Sr<sub>2</sub>TiPbO<sub>6</sub> [P4/mmm] | PBEsol | ΔE<sub>f</sub>: -2.45 eV atom⁻¹
Ni<sub>2</sub>AgIn [P-6m2] | LDA (remark: doubtful: it includes the strain energy of another functional's geometry) | ΔE<sub>f</sub>: 0.08 eV atom⁻¹
GeBi2In2S7 [P-3m1] | LDA (remark: doubtful: it includes the strain energy of another functional's geometry) | ΔE<sub>f</sub>: -0.50 eV atom⁻¹
NbV<sub>2</sub>MoS<sub>6</sub> [R3] | PW91 (remark: doubtful: it includes the strain energy of another functional's geometry) | ΔE<sub>f</sub>: -1.03 eV atom⁻¹
SnPb8Si [Cm] | PET-OMat-S (machine-learned potential) | ΔE<sub>f</sub>: 0.31 eV atom⁻¹
LaFePtSi2 [I-4m2] | PBE | ΔE<sub>f</sub>: -0.84 eV atom⁻¹
Cu2AgF3 [P-3m1] | PBEsol | ΔE<sub>f</sub>: -0.84 eV atom⁻¹
cubic perovskite BaGeO<sub>3</sub> [Pm-3m], started as Pm-3m | r2SCAN | ΔE<sub>f</sub>: -2.36 eV atom⁻¹